Simulation summary

According to harmonic transition-state theory on RPBE//rev-vdW-DF2, the reaction SiI2OH* → SiIOH* + I* on Ru/Si-terminated CsCl-type RuSi(110) has a decadic logarithm of the forward rate coefficient in s⁻¹ at 200 °C of 10.2, a decadic logarithm of the forward rate coefficient in s⁻¹ at 300 °C of 10.6, a decadic logarithm of the forward rate coefficient in s⁻¹ at 400 °C of 10.9 and a log10 of the site-normalized backward rate constant in s⁻¹ at unit coverages, 300 °C of 9.8.
According to r2SCAN-D4//ωB97X-D3(BJ), the gas-phase dissociative electron attachment e⁻ + Ta(O)Me2 → TaMe2 + O⁻ (remark: not checked against measurements) has a minimum energy thermochemically required for the reaction at 0 K of 6.93 eV.
At the r²SCAN level, InGaZnO4 (R3m) with Ti on 11.1% of the In sites (1.4×10²¹ cm⁻³) (crystal with Ga and Zn in separate layers, periodic array of neutral dopants, at the undoped r2SCAN lattice, no spin-orbit coupling) (remark: the same calculation in HSE06 missed its lab check; its carriers are neither clearly free nor bound) shows a computed doped-minus-undoped band gap difference using the host-like band edges of 0.081 eV.
According to r2SCAN-D4//ωB97X-D3(BJ), the gas-phase dissociative electron attachment e⁻ + AlPhCl → AlCl⁻ + Ph (remark: not checked against measurements) has a minimum energy thermochemically required for the reaction at 0 K of 1.67 eV.
According to HSE06, TaNiGe (Pnma) (r2SCAN-relaxed structure, b < a < c) has a Sharvin conductance per unit area through the (001) plane of 0.307 ×10¹⁵ S/m², a Sharvin conductance per unit area through the (100) plane of 0.468 ×10¹⁵ S/m², a Sharvin conductance per unit area through the (010) plane of 0.358 ×10¹⁵ S/m², a Sharvin conductance per unit area through the (110) plane of 0.360 ×10¹⁵ S/m², a Sharvin conductance per unit area through the (101) plane of 0.414 ×10¹⁵ S/m² and a Sharvin conductance per unit area through the (011) plane of 0.347 ×10¹⁵ S/m².
At the PBE0-D3(BJ)//ωB97X-D3(BJ) level, the reaction In(SiH₃)(g) + e⁻ → In⁺(g) + SiH₃⁻(g) + e⁻ (remark: not checked against measurements) shows a minimum energy thermochemically required for the reaction at 0 K of 6.53 eV.
At the r2SCAN+rVV10//rev-vdW-DF2 level, the reaction Rh(CH2CHCH2)* → Rh* + CH2CHCH2* on Si-terminated MnP-type RhSi(011) (axes b < a < c) (remark: the same calculation in rev-vdW-DF2 missed its lab check; no saddle was found on the path) shows an energy of the highest point on the proposed path relative to the adsorbed reactant of 1.14 eV.
According to RPBE, carbon displaced off-center from the aluminum lattice site in rhodium aluminide (RhAl) (Pm3̄m) (remark: not checked against measurements; it's magnetic in only some functionals) has a ΔE_f relative to the most stable C site (Rh-rich limit set by E_f = 0 for a native defect) of 0.00 eV, a ΔE_f relative to the most stable C site (Al-rich limit set by E_f = 0 for a native defect) of 2.10 eV and a formation energy relative to the most stable C site, at the midpoint of the chemical potential range of 0.59 eV.
At the ωB97M-V//ωB97X-D3(BJ) level, the gas-phase dissociative electron attachment e⁻ + SiMe2Ph → SiMePh⁻ + CH3 (remark: not checked against measurements) shows a minimum energy thermochemically required for the reaction at 0 K of 1.78 eV.
At the PBEsol level, iridium (Ir) (Fm3̄m) (sheared along [11̄0] on (110), cell otherwise free to relax) (remark: past the first instability in r2SCAN) shows a shear force per unit deformed area at 14% shear strain of 24.7 GPa, a shear force per unit deformed area at 17.5% shear strain of 28.9 GPa, a shear force per unit deformed area at 21% shear strain of 31.7 GPa, a shear force per unit deformed area at 24.5% shear strain of 33.0 GPa, a shear force per unit deformed area at 26.3% shear strain of 33.1 GPa and a shear force per unit deformed area at 28% shear strain of 33.0 GPa.
According to RPBE//r2SCAN+rVV10, initially clean monoclinic HfO₂(1̄11) with 3.1 × 10¹⁴ O atoms per cm² replaced, each by 2 Br atoms (1.31 nm^2 surface supercell) has a change in vacuum level on surface modification, aligned to the potential in the slab interior of 1.12 eV.
According to ωB97X-D3(BJ), gaseous Ru(CO)3(PMe3)⁺ (doublet, cation of: tricarbonyl(trimethylphosphine)ruthenium) has a net atomic charge of ruthenium in the Hirshfeld scheme of 0.27 e, a lowest sum of C and O Hirshfeld charges within one carbonyl ligand of 0.08 e, a max. signed Hirshfeld charge on one CO ligand of 0.09 e, a Hirshfeld charge on the trimethylphosphine ligand of 0.45 e, a Hirshfeld spin population on the Ru atom of 0.98 and a net spin population on each carbon monoxide ligand by Hirshfeld partitioning of 0.00.